Simulation summary

Crystal  Case  Functional  Remark  ε⊥(0) relative to c at fixed strain  ε∥(0) for E ∥ c at fixed strain
wurtzite AlN with La on 8.33% of the cation sites  (0001) film at -3% biaxial strain, one quasi-random Al44La4N48 cell  r2SCAN+rVV10  not checked against measurements  9.08  10.95
wurtzite GaN with Mg on 4.17% of the cation sites and Ge on 4.17% of the cation sites  stress-free, one quasi-random Ga44Mg2Ge2N48 cell  r²SCAN  not checked against measurements  9.60  10.61
boron-doped wurtzite GaN (4.17% of cation sites)  (0001) film, +2% biaxial strain, one Ga₄₆B₂N₄₈ SQS  LDA  not checked against measurements  10.48  11.00
wurtzite-structure AlN containing 8.33 at.% zinc and 8.33 at.% hafnium relative to total cations  relaxed lattice parameters and positions (zero stress), one Al₄₀Zn₄Hf₄N₄₈ SQS, no configurational averaging  HSE06  -  8.48  11.34
wurtzite Al0.75Sc0.25N with Ca on 4.17% of the cation sites and Hf on 4.17% of the cation sites  stress-free, one quasi-random Al32Sc12Hf2Ca2N48 cell  PBEsol  -  10.04  13.82
wurtzite GaN with Zn on 16.7% of the cation sites and Si on 16.7% of the cation sites  (0001) film at 0% biaxial strain, one quasi-random Ga32Zn8Si8N48 cell  r²SCAN  not checked against measurements  10.02  10.99
wurtzite-structure GaN containing 12.5 at.% lithium and 25 at.% titanium relative to total cations  relaxed lattice parameters and positions (zero stress), one Ga₃₀Ti₁₂Li₆N₄₈ SQS, no configurational averaging  LDA  not checked against measurements  11.91  16.62
wurtzite AlN with Mg on 16.7% of the cation sites and Hf on 16.7% of the cation sites  (0001) film at 0% biaxial strain, one quasi-random Al32Mg8Hf8N48 cell  PBEsol  not checked against measurements  9.48  12.79